According to HSE, Heusler MgNi2In (space group Fm-3m) (remark: doubtful: it includes the strain energy of another functional's geometry) has a formation enthalpy of -0.25 eV per atom. According to HSE, GaSb (space group Fm-3m) (remark: doubtful: it includes the strain energy of another functional's geometry) has a formation enthalpy of 0.06 eV per atom. As measured, GaSb (F-43m) has a formation enthalpy of -41.8 kJ/mol (298 K). At the r²SCAN level, A15 Mo3Al (space group Pm-3n, #223) shows a formation enthalpy of -0.26 eV per atom. According to PET-OMat-S (machine-learned potential), Ta3Sb (space group Pm-3m, #221) has a formation enthalpy of 0.07 eV per atom. At the r²SCAN level, Zr2Zn3Ga (space group Pmm2) shows a formation enthalpy of -0.46 eV per atom. According to PET-OMat-S (machine-learned potential), Li2Ni4As3P (space group Amm2) has a formation enthalpy of -0.42 eV per atom. At the GGA-PBEsol level, Ca2Li2HfSe5 (space group C2/m, #12) shows a formation enthalpy of -1.55 eV per atom. According to PET-OMat-S (machine-learned potential), Sr2MgTe3 (space group P-3m1, #164) has a formation enthalpy of -1.41 eV per atom. At the SCAN+rVV10 level, antiperovskite La3AlC shows a formation enthalpy of -0.29 eV per atom. At the GGA-PBEsol level, Na2LiAg3C6 (space group R32) shows a formation enthalpy of 0.49 eV per atom. At the SCAN+rVV10 level, PtCu2Al3 (space group Cmmm) shows a formation enthalpy of -0.65 eV per atom. According to optB88-vdW, LaAuZn2Si (space group Imm2, #44) (remark: doubtful: it includes the strain energy of another functional's geometry) has a formation enthalpy of -0.54 eV per atom. According to TPSS, Sr2Al2Si2P3N3 (space group P1, #1) (remark: doubtful: it includes the strain energy of another functional's geometry) has a formation enthalpy of -0.92 eV per atom. According to WC, NbAuB (space group P-62m, #189) (remark: doubtful: it includes the strain energy of another functional's geometry) has a formation enthalpy of -0.01 eV per atom. At the MS1 level, ZrW3Se7Te (space group P3m1) (remark: doubtful: it includes the strain energy of another functional's geometry) shows a formation enthalpy of -0.56 eV per atom. At the PET-MAD-S 1.6 (machine-learned potential) level, LaGa6 (space group P4/mmm, #123) shows a formation enthalpy of -0.41 eV per atom. At the SCAN level, ZrTiPt (space group P4/nmm, #129) (remark: doubtful: it includes the strain energy of another functional's geometry) shows a formation enthalpy of -0.88 eV per atom. According to SevenNet-0 (machine-learned potential), Ga2AlN2As (space group Imm2, #44) has a formation enthalpy of -0.32 eV per atom. At the HSE level, Zn3SnSeTe3 (space group P4/mmm, #123) shows a formation enthalpy of -0.28 eV per atom. At the LDA level, Zr3HfCN3 (space group Amm2, #38) (remark: doubtful: it includes the strain energy of another functional's geometry) shows a formation enthalpy of -1.90 eV per atom. At the GGA-PBEsol level, ZrTa3Ge2 (space group Fmm2, #42) shows a formation enthalpy of -0.45 eV per atom. At the r2SCAN+D3(BJ) level, HfZrTiTe6 (space group P312) shows a formation enthalpy of -0.95 eV per atom. At the LDA level, AgPtCu4 (space group F-43m, #216) shows a formation enthalpy of 0.01 eV per atom. According to GGA-PBEsol, MgAg2Se4 (space group I4_1/a, #88) has a formation enthalpy of -0.27 eV per atom.